Calculated properties

At the PBE0-D3(BJ)/SMD//B3LYP-D4 with no outer waters level, [Bi(H2O)8]3+ + HO2- = [Bi(H2O2)(OH)(H2O)4]2+ + 3 H2O (aqueous) (ligand, in any protonation state: peroxide) (remark: the same calculation in ωB97M-V/SMD missed its lab check; the method's mean absolute error on like measurements is 8.8 log units) shows a decadic logarithm of the complexation constant at 25 °C of 18.5.

According to PBE0-D3(BJ)/SMD//B3LYP-D4 with 12 explicit outer waters, the conversion of [Sn(H2O)5]²⁺ to dissolved [Sn(C6H4O2)(H2O)2] in water with uptake of one C6H4O2²⁻ and loss of 3 H2O (ligand, in any protonation state: catecholate) (remark: the same calculation in ωB97M-V/SMD missed its lab check; the method's mean absolute error on like measurements is 2.2 log units) has a decadic logarithm of the complexation constant at 25 °C of 19.2.

At the PBE0-D3(BJ)/SMD//B3LYP-D4 with no outer waters level, the aqueous equilibrium [Al(H2O)6]³⁺ + C4H4O4²⁻ ⇌ [Al(C4H4O4)(H2O)5]⁺ + H2O (ligand, in any protonation state: succinate) (remark: the same calculation in ωB97M-V/SMD missed its lab check; the method's mean absolute error on like measurements is 8.8 log units) shows a decadic logarithm of the complexation constant at 25 °C of 22.5.

According to ωB97M-V/SMD//B3LYP-D4 with 12 explicit outer waters, the formation of [In(C2H4N4)(OH)(H2O)4]²⁺ from [In(H2O)6]³⁺ and C2H3N4⁻ in aqueous solution with release of H2O (ligand, in any protonation state: 3-amino-1,2,4-triazole) (remark: this method missed its lab check; the method's mean absolute error on like measurements is 1.8 log units) has a decadic logarithm of the complexation constant at 25 °C of 12.0 and a standard Gibbs free energy change for the reaction at 25 °C of -68.4 kJ mol⁻¹.

At the PBE0-D3(BJ)/SMD//B3LYP-D4 with 12 explicit outer waters level, the conversion of [Cd(H2O)7]²⁺ to dissolved [Cd(SO4)(H2O)5] in water with uptake of one SO4²⁻ and loss of 2 H2O (ligand, in any protonation state: sulfate) (remark: the same calculation in ωB97M-V/SMD missed its lab check; the method's mean absolute error on like measurements is 2.2 log units) shows a decadic logarithm of the complexation constant at 25 °C of 7.0.

At the LC-ωPBE-D3(BJ)/SMD//B3LYP-D4 with no outer waters level, the reaction [TiCl3(H2O)3]⁺ + Cl⁻ ⇌ [TiCl4(H2O)2] + H2O in aqueous solution (remark: the same calculation in ωB97M-V/SMD missed its lab check; the method's mean absolute error on like measurements is 8.8 log units) shows a decadic logarithm of the complexation constant at 25 °C of 11.3.

According to PBE0-D3(BJ)/SMD//B3LYP-D4 with no outer waters, the complex formation step N2H4 + [In(H2O)6]³⁺ ⇌ [In(N2H5)(OH)(H2O)4]³⁺ + H2O in aqueous medium (ligand, in any protonation state: hydrazine) (remark: the same calculation in ωB97M-V/SMD missed its lab check; the method's mean absolute error on like measurements is 8.8 log units) has a decadic logarithm of the complexation constant at 25 °C of 6.6.

At the LC-ωPBE-D3(BJ)/SMD//B3LYP-D4 with no outer waters level, the aqueous equilibrium [Sc(H2O)7]³⁺ + C2H4O7P2⁴⁻ ⇌ [Sc(C2H5O7P2)(OH)(H2O)3]⁻ + 3 H2O (ligand, in any protonation state: 1-hydroxyethane-1,1-diphosphonate) (remark: the same calculation in ωB97M-V/SMD missed its lab check; the method's mean absolute error on like measurements is 8.8 log units) shows a decadic logarithm of the complexation constant at 25 °C of 49.5.

According to ωB97M-V/SMD//B3LYP-D4 with no outer waters, the reaction of [Hg(H2O)6]²⁺ with C2H7NO in water to give [Hg(C2H7NO)(H2O)3]²⁺ and 3 H2O (ligand, in any protonation state: ethanolamine) (remark: this method missed its lab check; the method's mean absolute error on like measurements is 8.1 log units) has a decadic logarithm of the complexation constant at 25 °C of 10.6 and a standard Gibbs free energy change for the reaction at 25 °C of -60.8 kJ mol⁻¹.

At the ωB97M-V/C-PCM//B3LYP-D4 with no outer waters level, the complex formation step NH2OH + [In(NH2OH)(H2O)5]³⁺ ⇌ [In(NH2OH)2(H2O)4]³⁺ + H2O in aqueous medium (ligand, in any protonation state: hydroxylamine) (remark: the same calculation in ωB97M-V/SMD missed its lab check) shows a decadic logarithm of the complexation constant at 25 °C of 5.3.

At the ωB97M-V/SMD//B3LYP-D4 with no outer waters level, [Ga(C2H8N2)(H2O)4]³⁺(aq) + C2H8N2(aq) ⇌ [Ga(C2H8N2)2(H2O)2]³⁺(aq) + 2 H2O (ligand, in any protonation state: ethylenediamine) (remark: this method missed its lab check; the method's mean absolute error on like measurements is 8.1 log units) shows a decadic logarithm of the complexation constant at 25 °C of 16.0 and a standard Gibbs free energy change for the reaction at 25 °C of -91.6 kJ mol⁻¹.

According to ωB97M-V/SMD//B3LYP-D4 with 12 explicit outer waters plus a DLPNO-CCSD(T) correction found without them, the aqueous equilibrium [PtCl3(H2O)]⁻ + Cl⁻ ⇌ [PtCl4]²⁻ + H2O (remark: the same calculation in ωB97M-V/SMD missed its lab check; the method's mean absolute error on like measurements is 2.3 log units) has a decadic logarithm of the complexation constant at 25 °C of 0.2.

At the ωB97M-V/SMD//B3LYP-D4 with no outer waters level, the aqueous-phase ligand substitution step [Fe(NH3)(H2O)5]²⁺ + NH3 ⇄ [Fe(NH3)2(H2O)4]²⁺ + H2O (remark: this method missed its lab check; the method's mean absolute error on like measurements is 8.1 log units) shows a decadic logarithm of the complexation constant at 25 °C of 3.3 and a standard Gibbs free energy change for the reaction at 25 °C of -18.7 kJ mol⁻¹.

According to DLPNO-CCSD(T)/CBS//B3LYP-D4 plus ωB97M-V/SMD solvation with no outer waters, the aqueous equilibrium [Zn(H2O)6]²⁺ + C2H3N3 ⇌ [Zn(C2H3N3)(H2O)5]²⁺ + H2O (ligand, in any protonation state: 1,2,4-triazole) (remark: the same calculation in ωB97M-V/SMD missed its lab check; the method's mean absolute error on like measurements is 9.5 log units) has a decadic logarithm of the complexation constant at 25 °C of 1.5.

At the ωB97M-V/SMD//B3LYP-D4 with no outer waters level, the aqueous equilibrium [Ni(H3SiO4)(H2O)5]⁺ + H3SiO4⁻ ⇌ [Ni(H3SiO4)2(H2O)4] + H2O (ligand, in any protonation state: silicate) (remark: this method missed its lab check; the method's mean absolute error on like measurements is 8.1 log units) shows a decadic logarithm of the complexation constant at 25 °C of 6.7 and a standard Gibbs free energy change for the reaction at 25 °C of -38.0 kJ mol⁻¹.

At the ωB97M-V/SMD//B3LYP-D4 with 12 explicit outer waters plus a DLPNO-CCSD(T) correction found without them level, the aqueous equilibrium [Al(H2O)6]³⁺ + CH3O3S⁻ ⇌ [Al(CH3O3S)(H2O)5]²⁺ + H2O (ligand, in any protonation state: methanesulfonate) (remark: the same calculation in ωB97M-V/SMD missed its lab check; the method's mean absolute error on like measurements is 2.3 log units) shows a decadic logarithm of the complexation constant at 25 °C of 1.1.

According to PBE0-D3(BJ)/SMD//B3LYP-D4 with no outer waters, the aqueous equilibrium [Ni(NH3)5(H2O)]²⁺ + NH3 ⇌ [Ni(NH3)6]²⁺ + H2O (remark: the same calculation in ωB97M-V/SMD missed its lab check; the method's mean absolute error on like measurements is 8.8 log units) has a decadic logarithm of the complexation constant at 25 °C of 2.3.

According to r²SCAN-D4/SMD//B3LYP-D4 with 12 explicit outer waters, the aqueous equilibrium [Y(H2O)8]³⁺ + F⁻ ⇌ [YF(H2O)7]²⁺ + H2O (remark: the same calculation in ωB97M-V/SMD missed its lab check; the method's mean absolute error on like measurements is 1.9 log units) has a decadic logarithm of the complexation constant at 25 °C of 4.6.

At the ωB97M-V/SMD//B3LYP-D4 with no outer waters level, [Fe(H2O)6]3+ + C6H4NO2- = [Fe(C6H4NO2)(H2O)4]2+ + 2 H2O (aqueous) (ligand, in any protonation state: picolinate) (remark: this method missed its lab check; the method's mean absolute error on like measurements is 8.1 log units) shows a decadic logarithm of the complexation constant at 25 °C of 19.7 and a standard Gibbs free energy change for the reaction at 25 °C of -112.3 kJ mol⁻¹.

According to LC-ωPBE-D3(BJ)/SMD//B3LYP-D4 with no outer waters, the aqueous-phase ligand substitution step [Cu(H2O)6]²⁺ + N2H4 ⇄ [Cu(N2H4)(H2O)5]²⁺ + H2O (ligand, in any protonation state: hydrazine) (remark: the same calculation in ωB97M-V/SMD missed its lab check; the method's mean absolute error on like measurements is 8.8 log units) has a decadic logarithm of the complexation constant at 25 °C of 9.6.

At the ωB97M-V/C-PCM//B3LYP-D4 with no outer waters level, the conversion of [Ni(H2O)6]²⁺ to dissolved [Ni(C3H2O4)(H2O)4] in water with uptake of one C3H2O4²⁻ and loss of 2 H2O (ligand, in any protonation state: malonate) (remark: the same calculation in ωB97M-V/SMD missed its lab check) shows a decadic logarithm of the complexation constant at 25 °C of 21.4.

At the PBE0-D3(BJ)/SMD//B3LYP-D4 with 12 explicit outer waters level, the aqueous equilibrium [Hf(H2O)8]⁴⁺ + Cl⁻ ⇌ [HfCl(H2O)7]³⁺ + H2O (remark: the same calculation in ωB97M-V/SMD missed its lab check; the method's mean absolute error on like measurements is 2.2 log units) shows a decadic logarithm of the complexation constant at 25 °C of -5.3.

According to LC-ωPBE-D3(BJ)/SMD//B3LYP-D4 with no outer waters, the conversion of [Cu(H2O)6]²⁺ to dissolved [Cu(C7H3NO4)(H2O)2] in water with uptake of one C7H3NO4²⁻ and loss of 4 H2O (ligand, in any protonation state: dipicolinate) (remark: the same calculation in ωB97M-V/SMD missed its lab check; the method's mean absolute error on like measurements is 8.8 log units) has a decadic logarithm of the complexation constant at 25 °C of 29.1.

According to r²SCAN-D4/SMD//B3LYP-D4 with no outer waters, the complexation equilibrium Au(CH4N2S)(H2O)⁺ + CH4N2S = Au(CH4N2S)2⁺ + H2O in aqueous medium (ligand, in any protonation state: thiourea) (remark: the same calculation in ωB97M-V/SMD missed its lab check; the method's mean absolute error on like measurements is 8.8 log units) has a decadic logarithm of the complexation constant at 25 °C of 14.3.

According to r²SCAN-D4/SMD//B3LYP-D4 with no outer waters, [Pt(H2O)4]²⁺ + SO4²⁻ = [Pt(SO4)(H2O)3] + H2O (aqueous) (ligand, in any protonation state: sulfate) (remark: the same calculation in ωB97M-V/SMD missed its lab check; the method's mean absolute error on like measurements is 8.8 log units) has a decadic logarithm of the complexation constant at 25 °C of 18.2.

At the DLPNO-CCSD(T)/CBS//B3LYP-D4 plus ωB97M-V/SMD solvation with no outer waters level, the ligand substitution [Ru(H2O)6]²⁺ + C3H3N2⁻ ⇄ [Ru(C3H4N2)(OH)(H2O)4]⁺ + H2O in aqueous medium (ligand, in any protonation state: imidazole) (remark: the same calculation in ωB97M-V/SMD missed its lab check; the method's mean absolute error on like measurements is 9.5 log units) shows a decadic logarithm of the complexation constant at 25 °C of 17.8.

According to PBE0-D3(BJ)/SMD//B3LYP-D4 with no outer waters, the reaction [CrF2(H2O)4]⁺ + F⁻ ⇌ [CrF3(H2O)3] + H2O in aqueous solution (remark: the same calculation in ωB97M-V/SMD missed its lab check; the method's mean absolute error on like measurements is 8.8 log units; a structure keeps a stray imaginary mode) has a decadic logarithm of the complexation constant at 25 °C of 17.1.

At the r²SCAN-D4/SMD//B3LYP-D4 with no outer waters level, the conversion of [Pt(H2O)4]²⁺ to dissolved [Pt(C3H2O4)(H2O)2] in water with uptake of one C3H2O4²⁻ and loss of 2 H2O (ligand, in any protonation state: malonate) (remark: the same calculation in ωB97M-V/SMD missed its lab check; the method's mean absolute error on like measurements is 8.8 log units; a structure keeps a stray imaginary mode) shows a decadic logarithm of the complexation constant at 25 °C of 28.7.

According to PBE0-D3(BJ)/SMD//B3LYP-D4 with 12 explicit outer waters, the substitution equilibrium [Cr(H2O)6]³⁺ + Cl⁻ ⇄ [CrCl(H2O)5]²⁺ + H2O in aqueous medium (remark: the same calculation in ωB97M-V/SMD missed its lab check; the method's mean absolute error on like measurements is 2.2 log units) has a decadic logarithm of the complexation constant at 25 °C of -0.6.

According to DLPNO-CCSD(T)/CBS//B3LYP-D4 plus ωB97M-V/SMD solvation with no outer waters, the complexation reaction [SnCl2(H2O)2] + Cl⁻ → [SnCl3]⁻ + 2 H2O in water (remark: the same calculation in ωB97M-V/SMD missed its lab check; the method's mean absolute error on like measurements is 9.5 log units) has a decadic logarithm of the complexation constant at 25 °C of 11.1.

At the ωB97M-V/C-PCM//B3LYP-D4 with no outer waters level, the aqueous equilibrium [La(H2O)9]³⁺ + HO2⁻ ⇌ [La(HO2)(H2O)7]²⁺ + 2 H2O (ligand, in any protonation state: peroxide) (remark: the same calculation in ωB97M-V/SMD missed its lab check) shows a decadic logarithm of the complexation constant at 25 °C of 18.9.

At the ωB97M-V/C-PCM//B3LYP-D4 with no outer waters level, the aqueous equilibrium [Ce(H2O)8]³⁺ + Br⁻ ⇌ [CeBr(H2O)8]²⁺ (remark: the same calculation in ωB97M-V/SMD missed its lab check) shows a decadic logarithm of the complexation constant at 25 °C of 8.0.